Relaxed structures from a DFT study of Co on Ti's site in SrTiO3 (I4/mcm)

They can include metastable forms, forms that only their symmetry keeps from distorting, and reference structures, such as a clean host or a free molecule. Many lattices were held, and may come from another functional. Learned potentials proposed many of the starting structures, and made any amorphous part.

A supercell with the defect (1 Co, 78 O, 26 Sr and 25 Ti atoms, charge -1, net moment 4 μB), relaxed in HSE06:
130
Lattice="11.0356 -5.5178 0 8.2767 8.2767 3.913 -2.7588 2.759 11.7386" pbc="T T T"
O 8.27 -2.69 1.939
O 5.512 -0.009 1.932
O 11.039 -0.018 1.927
O 2.754 2.803 1.932
Sr 10.992 -2.795 1.965
Sr 2.696 -0.023 1.957
Sr 8.23 -0.014 1.977
Sr 5.466 2.744 1.972
O 9.573 -4.206 3.897
O 4.242 -1.447 3.925
O 9.758 -1.448 3.911
O 6.99 -1.27 3.918
O 12.515 -1.281 3.912
Ti 10.97 -0.018 3.947
O 4.062 1.314 3.867
O 9.585 1.302 3.87
O 15.125 1.311 3.873
O 1.311 1.489 3.9
O 6.825 1.488 3.859
O 12.354 1.471 3.856
Co 19.251 2.733 3.918
Ti 8.209 2.753 3.948
Ti 13.718 2.763 3.94
O 4.245 4.079 3.91
O 9.762 4.053 3.924
O 15.254 4.084 3.919
O 7.007 4.241 3.913
O 12.52 4.215 3.919
Ti 5.455 5.512 3.945
Ti 10.949 5.516 3.919
O 9.62 6.79 3.887
O 6.845 7.012 3.875
Ti 8.207 -2.774 3.954
Ti 5.453 -0.019 3.953
Ti 2.691 2.744 3.952
O 8.277 -2.765 5.834
O 5.526 0.067 5.839
O 11.054 0.05 5.838
O 8.28 2.736 5.843
O 13.807 2.727 5.846
O 2.774 2.754 5.845
O 5.544 5.565 5.845
Sr 10.982 -2.775 5.881
Sr 2.702 -0.009 5.882
Sr 8.223 -0.008 5.89
Sr 13.743 -0.004 5.885
Sr 16.524 2.748 5.868
Sr 5.469 2.757 5.89
Sr 10.985 2.759 5.882
Sr 8.227 5.533 5.866
O 11.069 5.55 5.863
Sr 13.749 5.505 5.882
O 8.29 8.265 5.93
O 6.815 -1.439 7.771
O 9.584 -1.27 7.76
O 1.483 1.316 7.84
O 6.998 1.314 7.834
O 12.519 1.305 7.83
O 4.233 1.49 7.822
O 9.757 1.481 7.82
O 15.283 1.481 7.823
O 1.301 4.067 7.78
O 6.824 4.063 7.785
O 12.349 4.055 7.792
O 9.585 4.241 7.774
O 15.098 4.244 7.777
O 4.065 4.25 7.777
Ti 10.965 5.505 7.84
Ti 8.209 8.256 7.796
Ti 8.209 -2.775 7.874
Ti 5.449 -0.014 7.865
Ti 10.966 -0.016 7.858
Ti 2.694 2.741 7.866
Ti 8.21 2.741 7.864
Ti 13.728 2.739 7.856
Ti 5.449 5.509 7.864
O 6.996 6.822 7.856
O 9.765 6.988 7.855
O 8.286 -2.701 9.711
O 5.503 -0.001 9.748
Sr 2.71 -0.015 9.803
Sr 8.231 -0.027 9.816
O 11.028 -0.02 9.754
Sr -0.06 2.739 9.81
Sr 5.467 2.747 9.808
Sr 10.986 2.745 9.804
O 2.765 2.825 9.754
O 8.295 2.812 9.754
O 13.809 2.793 9.757
Sr 2.707 5.504 9.812
O 5.518 5.495 9.76
Sr 8.233 5.516 9.794
O 11.054 5.482 9.764
Sr 13.743 5.505 9.804
Sr 5.476 8.268 9.793
O 8.298 8.321 9.791
O 9.723 -1.447 11.746
O 6.942 -1.22 11.748
O 4.047 1.34 11.693
O 9.571 1.313 11.693
O 1.314 1.476 11.693
O 6.808 1.509 11.685
O 12.341 1.482 11.699
O 4.222 4.089 11.749
O 9.757 4.071 11.747
O 15.269 4.073 11.724
O 1.445 4.239 11.738
O 6.993 4.247 11.736
O 12.52 4.234 11.743
O 4.069 6.831 11.699
O 9.592 6.818 11.705
O 6.824 7.003 11.698
O 12.343 7.005 11.683
Ti 8.206 8.267 11.73
O 6.997 9.756 11.738
Ti 5.498 -0.054 11.783
Ti 10.972 -0.053 11.777
Ti 2.717 2.712 11.778
Ti 8.216 2.735 11.776
Ti 13.728 2.743 11.769
Ti 5.458 5.497 11.778
Ti 10.971 5.498 11.762
O 13.818 2.747 13.671
Sr 10.988 2.75 13.715
Sr 8.228 5.517 13.706
Sr 13.76 5.507 13.727
O 5.535 5.566 13.671
O 11.065 5.559 13.671
O 8.295 8.246 13.678
Sr 5.471 8.288 13.715

A supercell with the defect (1 Co, 78 O, 26 Sr and 25 Ti atoms, charge -1), relaxed in HSE06:
130
Lattice="11.0356 -5.5178 0 8.2767 8.2767 3.913 -2.7588 2.759 11.7386" pbc="T T T"
O 8.324 -2.705 1.928
O 5.539 -0.026 1.925
O 11.061 -0.031 1.922
O 2.79 2.8 1.923
Sr 11.033 -2.799 1.967
Sr 2.716 0.004 1.966
Sr 8.265 -0.012 1.99
Sr 5.497 2.764 1.994
O 6.894 1.438 3.839
O 12.412 1.437 3.843
O 9.642 -4.169 3.883
O 4.232 -1.416 3.925
O 9.743 -1.41 3.919
O 6.987 -1.317 3.907
O 12.5 -1.321 3.91
O 4.131 1.34 3.867
O 9.655 1.346 3.861
O 15.169 1.348 3.866
O 1.372 1.44 3.864
O 4.217 4.105 3.911
O 9.729 4.117 3.919
O 15.242 4.116 3.92
O 6.975 4.183 3.908
O 12.485 4.191 3.908
Ti 10.97 5.555 3.944
O 9.629 6.883 3.892
O 6.893 6.95 3.879
Ti 8.242 -2.762 3.975
Ti 5.483 -0.004 3.967
Ti 11.002 -0.002 3.966
Ti 2.756 2.792 3.963
Ti 8.238 2.762 3.967
Ti 13.75 2.774 3.963
Ti 5.542 5.585 3.959
O 5.575 0.056 5.839
O 11.079 0.05 5.839
O 2.79 2.734 5.841
O 8.303 2.721 5.836
O 13.818 2.733 5.838
O 5.553 5.555 5.843
O 11.087 5.573 5.839
O 8.291 8.261 5.848
O 8.298 -2.776 5.851
Sr 11.024 -2.77 5.887
Sr 2.726 0.012 5.884
Sr 8.254 -0.003 5.91
Sr 13.796 0.012 5.894
Sr 5.5 2.787 5.896
Sr 11.012 2.778 5.893
Sr 16.593 2.764 5.87
Sr 13.781 5.515 5.894
Sr 8.261 5.574 5.867
O 6.889 -1.416 7.796
O 9.643 -1.312 7.781
O 1.473 1.345 7.833
O 6.994 1.342 7.837
O 12.512 1.341 7.834
O 4.234 1.447 7.821
O 9.755 1.445 7.819
O 15.269 1.448 7.817
O 1.367 4.099 7.777
O 6.886 4.095 7.777
O 12.408 4.097 7.779
O 4.124 4.208 7.769
O 9.648 4.205 7.75
O 15.165 4.207 7.765
O 6.983 6.857 7.832
O 9.747 6.956 7.825
Ti 8.263 8.292 7.784
Ti 8.241 -2.768 7.915
Ti 5.479 0.001 7.879
Ti 10.997 -0.001 7.876
Ti 2.728 2.767 7.878
Ti 8.239 2.759 7.88
Ti 13.765 2.753 7.875
Ti 5.494 5.53 7.875
Ti 11 5.513 7.865
O 8.329 2.821 9.747
O 11.06 5.486 9.75
O 8.304 -2.721 9.792
Sr 2.739 0.003 9.821
O 5.535 -0.023 9.752
Sr 8.26 -0.029 9.84
O 11.059 -0.027 9.753
Sr -0.03 2.752 9.825
O 2.802 2.814 9.751
Sr 5.504 2.755 9.825
Sr 11.016 2.752 9.822
O 13.841 2.81 9.752
Sr 2.743 5.51 9.825
O 5.545 5.492 9.752
Sr 8.263 5.54 9.801
Sr 13.777 5.517 9.823
Sr 5.519 8.281 9.805
O 8.317 8.326 9.759
O 9.698 -1.415 11.749
O 6.962 -1.339 11.743
O 1.369 1.44 11.672
O 4.127 1.355 11.697
O 6.891 1.44 11.666
O 9.646 1.35 11.684
O 12.404 1.44 11.683
Co -2.748 2.766 11.741
O 4.214 4.116 11.744
O 9.746 4.108 11.748
O 15.266 4.107 11.749
O 1.442 4.192 11.733
O 6.982 4.199 11.732
O 12.507 4.201 11.732
O 4.131 6.866 11.689
O 9.648 6.86 11.702
O 6.889 6.965 11.677
O 12.406 6.967 11.664
Ti 8.246 8.281 11.747
O 6.987 9.729 11.744
Ti 5.545 -0.059 11.795
Ti 10.99 -0.053 11.787
Ti 2.757 2.726 11.794
Ti 8.256 2.747 11.793
Ti 13.757 2.743 11.787
Ti 5.493 5.515 11.795
Ti 11.007 5.513 11.79
O 13.826 2.734 13.664
Sr 11.031 2.758 13.735
Sr 8.257 5.537 13.727
O 5.567 5.572 13.662
O 11.09 5.572 13.663
Sr 5.505 8.309 13.744
O 8.294 8.262 13.669
Sr 13.811 5.519 13.756
